Simulation summary

With DFT-r2SCAN, we obtain for cubic zinc indium sulfide a mean refractive index change per unit pressure of -4.17 10⁻³ per GPa, a largest stress-optical coefficient of 14.17 per TPa, a highest AO figure of merit for longitudinal acoustic waves of 3.96 10⁻¹⁵ s³/kg and a maximum n⁷p²/(ρv) for Brillouin scattering of 9.1 10⁻⁹ m² s/kg.
With DFT-r2SCAN, we obtain for α-tellurium dioxide a mean refractive index change per unit pressure of 24.90 10⁻³ per GPa, a highest AO figure of merit for longitudinal acoustic waves of 46.72 10⁻¹⁵ s³/kg and a maximum n⁷p²/(ρv) for Brillouin scattering of 1050.5 10⁻⁹ m² s/kg.
With r²SCAN+rVV10, we obtain for Tl4SnS4 (P21/c) a mean refractive index change per unit pressure of 94.31 10⁻³ per GPa, a largest stress-optical coefficient of 47.21 per TPa, a highest AO figure of merit for longitudinal acoustic waves of 359.4 10⁻¹⁵ s³/kg and a maximum n⁷p²/(ρv) for Brillouin scattering of 4206.2 10⁻⁹ m² s/kg.
With DFT-r2SCAN, we obtain for Rb2TlI3 (P-3m1) a mean refractive index change per unit pressure of 49.51 10⁻³ per GPa, a largest stress-optical coefficient of 73.96 per TPa and a highest AO figure of merit for longitudinal acoustic waves of 162.6 10⁻¹⁵ s³/kg.
Calculations on K2SiTe4 (P-1) with r²SCAN+rVV10 yield a mean refractive index change per unit pressure of 108.17 10⁻³ per GPa, a highest AO figure of merit for longitudinal acoustic waves of 430.29 10⁻¹⁵ s³/kg and a maximum n⁷p²/(ρv) for Brillouin scattering of 4669.6 10⁻⁹ m² s/kg.
With r²SCAN+rVV10, we obtain for Cs3RbKI5 (R3m) a mean refractive index change per unit pressure of 41.10 10⁻³ per GPa, a largest stress-optical coefficient of 35.1 per TPa, a highest AO figure of merit for longitudinal acoustic waves of 41.29 10⁻¹⁵ s³/kg and a maximum n⁷p²/(ρv) for Brillouin scattering of 292.4 10⁻⁹ m² s/kg.
Calculations on Cs2CaI4 (I4/mmm) with r²SCAN+rVV10 yield a mean refractive index change per unit pressure of 41.83 10⁻³ per GPa, a highest AO figure of merit for longitudinal acoustic waves of 45.2 10⁻¹⁵ s³/kg and a maximum n⁷p²/(ρv) for Brillouin scattering of 428.2 10⁻⁹ m² s/kg.
Calculations on Ca2H2(CN2) (P-3m1) with r²SCAN+rVV10 yield a mean refractive index change per unit pressure of 5.55 10⁻³ per GPa, a highest AO figure of merit for longitudinal acoustic waves of 1.81 10⁻¹⁵ s³/kg and a maximum n⁷p²/(ρv) for Brillouin scattering of 549 10⁻⁹ m² s/kg.
Calculations on Cs2CaCl4 (I4/mmm) with r²SCAN+rVV10 yield a mean refractive index change per unit pressure of 21.04 10⁻³ per GPa, a largest stress-optical coefficient of 13.13 per TPa, a highest AO figure of merit for longitudinal acoustic waves of 13.3 10⁻¹⁵ s³/kg and a maximum n⁷p²/(ρv) for Brillouin scattering of 218.3 10⁻⁹ m² s/kg.
With r²SCAN+rVV10, we obtain for orthorhombic CsAgCl2 a mean refractive index change per unit pressure of 23.55 10⁻³ per GPa, a largest stress-optical coefficient of 32.48 per TPa, a highest AO figure of merit for longitudinal acoustic waves of 32.6 10⁻¹⁵ s³/kg and a maximum n⁷p²/(ρv) for Brillouin scattering of 410.5 10⁻⁹ m² s/kg.
With r²SCAN+rVV10, we obtain for BaHgO2 (R-3m) a mean refractive index change per unit pressure of 12.52 10⁻³ per GPa, a highest AO figure of merit for longitudinal acoustic waves of 8.14 10⁻¹⁵ s³/kg and a maximum n⁷p²/(ρv) for Brillouin scattering of 235.8 10⁻⁹ m² s/kg.
With r²SCAN+rVV10, we obtain for t-zirconia a mean refractive index change per unit pressure of 1.19 10⁻³ per GPa, a largest stress-optical coefficient of 4.9 per TPa, a highest AO figure of merit for longitudinal acoustic waves of 1.40 10⁻¹⁵ s³/kg and a maximum n⁷p²/(ρv) for Brillouin scattering of 111.5 10⁻⁹ m² s/kg.
Calculations on KScSn2O6 (C2/m) with DFT-r2SCAN yield a mean refractive index change per unit pressure of 5.21 10⁻³ per GPa, a highest AO figure of merit for longitudinal acoustic waves of 3.82 10⁻¹⁵ s³/kg and a maximum n⁷p²/(ρv) for Brillouin scattering of 100.7 10⁻⁹ m² s/kg.
With DFT-r2SCAN, we obtain for KNa7Be4I16 (Pm) a mean refractive index change per unit pressure of 49.76 10⁻³ per GPa, a largest stress-optical coefficient of 17.47 per TPa, a highest AO figure of merit for longitudinal acoustic waves of 72.27 10⁻¹⁵ s³/kg and a maximum n⁷p²/(ρv) for Brillouin scattering of 347.8 10⁻⁹ m² s/kg.
With r²SCAN+rVV10, we obtain for K2PdH4 (I4/mmm) a mean refractive index change per unit pressure of 22.73 10⁻³ per GPa, a largest stress-optical coefficient of 9.8 per TPa, a highest AO figure of merit for longitudinal acoustic waves of 10.24 10⁻¹⁵ s³/kg and a maximum n⁷p²/(ρv) for Brillouin scattering of 140.4 10⁻⁹ m² s/kg.
Calculations on KAuS (Cmcm) with r²SCAN+rVV10 yield a mean refractive index change per unit pressure of 49.51 10⁻³ per GPa, a largest stress-optical coefficient of 36.77 per TPa, a highest AO figure of merit for longitudinal acoustic waves of 122.7 10⁻¹⁵ s³/kg and a maximum n⁷p²/(ρv) for Brillouin scattering of 1272.3 10⁻⁹ m² s/kg.